compound & symmetry & system & lab value & functional & net spin moment [Bohr magnetons per atom] \\
\hline
VPt2Se6 & C2/m & -3% biaxial strain in the (001) plane & - & PBE+rVV10L & 0.14 \\
Ca$_{4}$AuMnO$_{6}$ & #63 & - & - & DFT (r2SCAN) & 0.33 \\
Ni & Fm-3m & - & saturation moment per atom = 0.62 μB (fcc) & DFT (PBEsol) & 0.62 \\
rhombohedral bismuth iron oxide & - & ε_[0001] = +1%, uniaxial & BiFeO3 (perovskite): saturation moment per atom = 0.01 μB (in a saturating field, 5 K, weak ferromagnetism of canted antiferromagnet, epitaxial film, SQUID magnetometry) & PBE+U & 0.00 \\
VCo$_{4}$Ge$_{2}$ & #136 & - & - & DFT (PBE) & 0.94 \\
Rh$_{3}$Co$_{7}$ & #156 & (0001)-plane biaxial strain: +2% & - & DFT (PBEsol) & 1.24 \\
Fe$_{2}$CoNiB$_{2}$ & #28 & - & - & DFT (PBEsol) & 0.71 \\
ilmenite-type manganese metastannate & #148 & - & - & TASK & 0.00 \\